With a collision-limit estimate on CCSD(T)//PBE0-D3(BJ), we obtain for the gas-phase reaction Hf(OH)4 → Hf(OH)3 + OH (remark: not checked against measurements) a log10 of an upper bound on the high-pressure rate constant in s⁻¹ at 200 °C of -43.3, a log10 of an upper bound on the high-pressure rate constant in s⁻¹ at 300 °C of -32.8 and a log10 of an upper bound on the high-pressure rate constant in s⁻¹ at 400 °C of -25.5. Calculations on the gas-phase reaction SiCl3(dmae) → SiCl3 + dmae (dmae: 2-dimethylaminoethoxo) with a collision-limit estimate on PBE0-D3(BJ) (remark: not checked against measurements) yield a log10 of an upper bound on the high-pressure rate constant in s⁻¹ at 200 °C of -29.6, a log10 of an upper bound on the high-pressure rate constant in s⁻¹ at 300 °C of -20.8 and a log10 of an upper bound on the high-pressure rate constant in s⁻¹ at 400 °C of -14.6. With a collision-limit estimate on r2SCAN-D4//PBE0-D3(BJ), we obtain for the gas-phase reaction BiCl2Br → BiCl2 + Br (remark: not checked against measurements) a log10 of an upper bound on the high-pressure rate constant in s⁻¹ at 200 °C of -11.9, a log10 of an upper bound on the high-pressure rate constant in s⁻¹ at 300 °C of -7.0 and a log10 of an upper bound on the high-pressure rate constant in s⁻¹ at 400 °C of -3.5. Calculations on the gas-phase reaction Co(CO)2(NO)(SMe2) → Co(CO)2(NO) + Me2S with a collision-limit estimate on r2SCAN-D4//PBE0-D3(BJ) (remark: not checked against measurements; the program warned about an electronic state) yield a log10 of an upper bound on the high-pressure rate constant in s⁻¹ at 200 °C of 3.3, a log10 of an upper bound on the high-pressure rate constant in s⁻¹ at 300 °C of 6.0 and a log10 of an upper bound on the high-pressure rate constant in s⁻¹ at 400 °C of 7.8. Calculations on the gas-phase reaction Si(NMe2)3(hfac) → Si(NMe2)3 + hfac (hfac: hexafluoroacetylacetonato) with a collision-limit estimate on ωB97M-V//PBE0-D3(BJ) (remark: not checked against measurements) yield a log10 of an upper bound on the high-pressure rate constant in s⁻¹ at 200 °C of -30.7, a log10 of an upper bound on the high-pressure rate constant in s⁻¹ at 300 °C of -21.5 and a log10 of an upper bound on the high-pressure rate constant in s⁻¹ at 400 °C of -15.0. With a collision-limit estimate on r2SCAN-D4//PBE0-D3(BJ), we obtain for the gas-phase reaction HfCl(OH)3 → HfCl(OH)2 + OH (remark: not checked against measurements) a log10 of an upper bound on the high-pressure rate constant in s⁻¹ at 200 °C of -41.0, a log10 of an upper bound on the high-pressure rate constant in s⁻¹ at 300 °C of -30.9 and a log10 of an upper bound on the high-pressure rate constant in s⁻¹ at 400 °C of -23.8. With a collision-limit estimate on PBE0-D3(BJ), we obtain for the gas-phase reaction B(CH2SiMe3)Cl2 → BCl2 + CH2SiMe3 (remark: not checked against measurements) a log10 of an upper bound on the high-pressure rate constant in s⁻¹ at 200 °C of -28.5, a log10 of an upper bound on the high-pressure rate constant in s⁻¹ at 300 °C of -20.0 and a log10 of an upper bound on the high-pressure rate constant in s⁻¹ at 400 °C of -14.0. Calculations on the gas-phase reaction RhCp(CO)(PH3) → RhCp(CO) + PH3 with a collision-limit estimate on PBE0-D3(BJ) (remark: not checked against measurements; a ground state's spin is unsure) yield a log10 of an upper bound on the high-pressure rate constant in s⁻¹ at 200 °C of -4.5, a log10 of an upper bound on the high-pressure rate constant in s⁻¹ at 300 °C of -0.6 and a log10 of an upper bound on the high-pressure rate constant in s⁻¹ at 400 °C of 2.2. Calculations on the gas-phase reaction Ge(NH2)2(NMe2)2 → Ge(NH2)(NMe2)2 + NH2 with a collision-limit estimate on ωB97M(2)//PBE0-D3(BJ) (remark: not checked against measurements) yield a log10 of an upper bound on the high-pressure rate constant in s⁻¹ at 200 °C of -21.6, a log10 of an upper bound on the high-pressure rate constant in s⁻¹ at 300 °C of -14.5 and a log10 of an upper bound on the high-pressure rate constant in s⁻¹ at 400 °C of -9.5. With a collision-limit estimate on CCSD(T)//PBE0-D3(BJ), we obtain for the gas-phase reaction Al(NH2)(NMe2)2 → Al(NMe2)2 + NH2 (remark: not checked against measurements) a log10 of an upper bound on the high-pressure rate constant in s⁻¹ at 200 °C of -30.6, a log10 of an upper bound on the high-pressure rate constant in s⁻¹ at 300 °C of -22.1 and a log10 of an upper bound on the high-pressure rate constant in s⁻¹ at 400 °C of -16.1. Calculations on the gas-phase reaction AlCl2(OMe) → AlCl(OMe) + Cl with a collision-limit estimate on ωB97M-V//PBE0-D3(BJ) (remark: not checked against measurements) yield a log10 of an upper bound on the high-pressure rate constant in s⁻¹ at 200 °C of -38.0, a log10 of an upper bound on the high-pressure rate constant in s⁻¹ at 300 °C of -28.4 and a log10 of an upper bound on the high-pressure rate constant in s⁻¹ at 400 °C of -21.7. With a collision-limit estimate on PBE0-D3(BJ), we obtain for the gas-phase reaction IrCp(CO)(thf) → IrCp(thf) + CO (thf: tetrahydrofuran) (remark: not checked against measurements) a log10 of an upper bound on the high-pressure rate constant in s⁻¹ at 200 °C of -13.0, a log10 of an upper bound on the high-pressure rate constant in s⁻¹ at 300 °C of -7.4 and a log10 of an upper bound on the high-pressure rate constant in s⁻¹ at 400 °C of -3.5. With a collision-limit estimate on r2SCAN-D4//PBE0-D3(BJ), we obtain for the gas-phase reaction Ir(C5Me5)(CO)2 → Ir(CO)2 + C5Me5 (remark: not checked against measurements; spin-orbit coupling is treated only roughly) a log10 of an upper bound on the high-pressure rate constant in s⁻¹ at 200 °C of -21.3, a log10 of an upper bound on the high-pressure rate constant in s⁻¹ at 300 °C of -14.1 and a log10 of an upper bound on the high-pressure rate constant in s⁻¹ at 400 °C of -9.0. With a collision-limit estimate on ωB97M-V//PBE0-D3(BJ), we obtain for the gas-phase reaction TiCl2(NMe2)2 → TiCl(NMe2)2 + Cl (remark: not checked against measurements) a log10 of an upper bound on the high-pressure rate constant in s⁻¹ at 200 °C of -29.9, a log10 of an upper bound on the high-pressure rate constant in s⁻¹ at 300 °C of -21.7 and a log10 of an upper bound on the high-pressure rate constant in s⁻¹ at 400 °C of -16.0. Calculations on the gas-phase reaction TaF5(NCMe) → TaF5 + MeCN (NCMe: acetonitrile) with a collision-limit estimate on r2SCAN-D4//PBE0-D3(BJ) (remark: not checked against measurements) yield a log10 of an upper bound on the high-pressure rate constant in s⁻¹ at 200 °C of 7.8, a log10 of an upper bound on the high-pressure rate constant in s⁻¹ at 300 °C of 9.5 and a log10 of an upper bound on the high-pressure rate constant in s⁻¹ at 400 °C of 10.7. With a collision-limit estimate on r2SCAN-D4//PBE0-D3(BJ), we obtain for the gas-phase reaction Ru(CO)4(PF3) → Ru(CO)4 + PF3 (remark: not checked against measurements) a log10 of an upper bound on the high-pressure rate constant in s⁻¹ at 200 °C of 2.1, a log10 of an upper bound on the high-pressure rate constant in s⁻¹ at 300 °C of 5.0 and a log10 of an upper bound on the high-pressure rate constant in s⁻¹ at 400 °C of 7.0. Calculations on the gas-phase reaction CoCl2(OH2) → CoCl2 + H2O with a collision-limit estimate on CCSD(T)//PBE0-D3(BJ) (remark: not checked against measurements) yield a log10 of an upper bound on the high-pressure rate constant in s⁻¹ at 200 °C of 8.2, a log10 of an upper bound on the high-pressure rate constant in s⁻¹ at 300 °C of 9.5 and a log10 of an upper bound on the high-pressure rate constant in s⁻¹ at 400 °C of 10.4. With a collision-limit estimate on ωB97M(2)//PBE0-D3(BJ), we obtain for the gas-phase reaction AlCl3(NCMe) → AlCl3 + MeCN (NCMe: acetonitrile) (remark: not checked against measurements) a log10 of an upper bound on the high-pressure rate constant in s⁻¹ at 200 °C of 4.5, a log10 of an upper bound on the high-pressure rate constant in s⁻¹ at 300 °C of 6.8 and a log10 of an upper bound on the high-pressure rate constant in s⁻¹ at 400 °C of 8.4. Calculations on the gas-phase reaction AlH3(CO) → AlH3 + CO with a collision-limit estimate on ωB97M(2)//PBE0-D3(BJ) (remark: not checked against measurements) yield a log10 of an upper bound on the high-pressure rate constant in s⁻¹ at 200 °C of 11.8, a log10 of an upper bound on the high-pressure rate constant in s⁻¹ at 300 °C of 12.5 and a log10 of an upper bound on the high-pressure rate constant in s⁻¹ at 400 °C of 13.0. With a collision-limit estimate on r2SCAN-D4//PBE0-D3(BJ), we obtain for the gas-phase reaction Ni(allyl)(hfac) → Ni(allyl) + hfac (hfac: hexafluoroacetylacetonato) (remark: not checked against measurements) a log10 of an upper bound on the high-pressure rate constant in s⁻¹ at 200 °C of -35.4, a log10 of an upper bound on the high-pressure rate constant in s⁻¹ at 300 °C of -25.5 and a log10 of an upper bound on the high-pressure rate constant in s⁻¹ at 400 °C of -18.5. Calculations on the gas-phase reaction AlHMe2 → AlHMe + Me with a collision-limit estimate on ωB97M-V//PBE0-D3(BJ) (remark: not checked against measurements) yield a log10 of an upper bound on the high-pressure rate constant in s⁻¹ at 200 °C of -21.3, a log10 of an upper bound on the high-pressure rate constant in s⁻¹ at 300 °C of -14.4 and a log10 of an upper bound on the high-pressure rate constant in s⁻¹ at 400 °C of -9.6. With a collision-limit estimate on ωB97M-V//PBE0-D3(BJ), we obtain for the gas-phase reaction SbMe2I → SbMe2 + I (remark: not checked against measurements) a log10 of an upper bound on the high-pressure rate constant in s⁻¹ at 200 °C of -8.1, a log10 of an upper bound on the high-pressure rate constant in s⁻¹ at 300 °C of -3.9 and a log10 of an upper bound on the high-pressure rate constant in s⁻¹ at 400 °C of -0.9. Calculations on the gas-phase reaction GaMe3(NH2Me) → GaMe3 + MeNH2 with a collision-limit estimate on r2SCAN-D4//PBE0-D3(BJ) (remark: not checked against measurements) yield a log10 of an upper bound on the high-pressure rate constant in s⁻¹ at 200 °C of 9.2, a log10 of an upper bound on the high-pressure rate constant in s⁻¹ at 300 °C of 10.7 and a log10 of an upper bound on the high-pressure rate constant in s⁻¹ at 400 °C of 11.7. With a collision-limit estimate on ωB97M(2)//PBE0-D3(BJ), we obtain for the gas-phase reaction [Zr(OiPr)4]2 → 2 Zr(OiPr)4 (remark: not checked against measurements) a log10 of an upper bound on the high-pressure rate constant in s⁻¹ at 200 °C of 6.8, a log10 of an upper bound on the high-pressure rate constant in s⁻¹ at 300 °C of 9.8 and a log10 of an upper bound on the high-pressure rate constant in s⁻¹ at 400 °C of 11.8. Calculations on the gas-phase reaction AuBr → Au + Br with a collision-limit estimate on ωB97M-V//PBE0-D3(BJ) (remark: not checked against measurements) yield a log10 of an upper bound on the high-pressure rate constant in s⁻¹ at 200 °C of -12.8, a log10 of an upper bound on the high-pressure rate constant in s⁻¹ at 300 °C of -8.1 and a log10 of an upper bound on the high-pressure rate constant in s⁻¹ at 400 °C of -4.7. With a collision-limit estimate on ωB97M(2)//PBE0-D3(BJ), we obtain for the gas-phase reaction [LuCl3]2 → 2 LuCl3 (remark: not checked against measurements) a log10 of an upper bound on the high-pressure rate constant in s⁻¹ at 200 °C of -6.7, a log10 of an upper bound on the high-pressure rate constant in s⁻¹ at 300 °C of -2.3 and a log10 of an upper bound on the high-pressure rate constant in s⁻¹ at 400 °C of 0.8. With a collision-limit estimate on ωB97M(2)//PBE0-D3(BJ), we obtain for the gas-phase reaction GaCp → Ga + Cp (remark: not checked against measurements) a log10 of an upper bound on the high-pressure rate constant in s⁻¹ at 200 °C of -22.6, a log10 of an upper bound on the high-pressure rate constant in s⁻¹ at 300 °C of -15.6 and a log10 of an upper bound on the high-pressure rate constant in s⁻¹ at 400 °C of -10.6. With a collision-limit estimate on ωB97M(2)//PBE0-D3(BJ), we obtain for the gas-phase reaction WOF4(py) → WOF4 + pyridine (py: pyridine) (remark: not checked against measurements) a log10 of an upper bound on the high-pressure rate constant in s⁻¹ at 200 °C of 5.3, a log10 of an upper bound on the high-pressure rate constant in s⁻¹ at 300 °C of 7.6 and a log10 of an upper bound on the high-pressure rate constant in s⁻¹ at 400 °C of 9.2. Calculations on the gas-phase reaction Co(hfac)2 → Co(hfac) + hfac (hfac: hexafluoroacetylacetonato) with a collision-limit estimate on PBE0-D3(BJ) (remark: not checked against measurements) yield a log10 of an upper bound on the high-pressure rate constant in s⁻¹ at 200 °C of -28.7, a log10 of an upper bound on the high-pressure rate constant in s⁻¹ at 300 °C of -19.9 and a log10 of an upper bound on the high-pressure rate constant in s⁻¹ at 400 °C of -13.8. Calculations on the gas-phase reaction [Y(vinyl)3]2 → 2 Y(vinyl)3 with a collision-limit estimate on PBE0-D3(BJ) (remark: not checked against measurements) yield a log10 of an upper bound on the high-pressure rate constant in s⁻¹ at 200 °C of -1.9, a log10 of an upper bound on the high-pressure rate constant in s⁻¹ at 300 °C of 1.9 and a log10 of an upper bound on the high-pressure rate constant in s⁻¹ at 400 °C of 4.5. Calculations on the gas-phase reaction ScCp2(OMe) → ScCp2 + OMe with a collision-limit estimate on ωB97M(2)//PBE0-D3(BJ) (remark: not checked against measurements) yield a log10 of an upper bound on the high-pressure rate constant in s⁻¹ at 200 °C of -30.4, a log10 of an upper bound on the high-pressure rate constant in s⁻¹ at 300 °C of -21.8 and a log10 of an upper bound on the high-pressure rate constant in s⁻¹ at 400 °C of -15.7. Calculations on the gas-phase reaction [InEt]2 → 2 InEt with a collision-limit estimate on ωB97M-V//PBE0-D3(BJ) (remark: not checked against measurements; at the collision or kT/h limit) yield a log10 of an upper bound on the high-pressure rate constant in s⁻¹ at 200 °C of 13.0 and a log10 of an upper bound on the high-pressure rate constant in s⁻¹ at 300 °C of 13.1.